DD-PBE0 on HSE06 geometries predicts that a missing N atom neighboring the H interstitial in zincblende boron nitride (charge state +1, total spin 1/2, approximate point group C3v) has a total boron spin population of 0.71 electrons, a total hydrogen spin population of 0.17 electrons and a total nitrogen spin population of 0.13 electrons.